First-principles data

When the Ar–Sn pair (neutral atoms, isolated) (zero of energy at infinitely separated atoms, lowest electronic state obtained) is calculated with scalar-relativistic PBE0 (remark: not checked against measurements), the interaction energy at a separation of 0.6 Å is 958.6 eV, the interaction energy at a separation of 0.7 Å is 568.0 eV, the interaction energy at a separation of 0.8 Å is 348.1 eV, the interaction energy at a separation of 0.9 Å is 224.2 eV, the interaction energy at a separation of 1 Å is 150.3 eV and the interaction energy at a separation of 1.1 Å is 103.2 eV.
When the Br–Mo pair (neutral atoms, isolated) (zero of energy at infinitely separated atoms, lowest electronic state obtained) is calculated with scalar-relativistic MP2 (remark: not checked against measurements), the interaction energy at a separation of 1 Å is 181.2 eV, the interaction energy at a separation of 1.1 Å is 116.8 eV, the interaction energy at a separation of 1.2 Å is 75.82 eV, the interaction energy at a separation of 1.3 Å is 48.94 eV, the interaction energy at a separation of 1.4 Å is 31.08 eV and the interaction energy at a separation of 1.5 Å is 19.45 eV.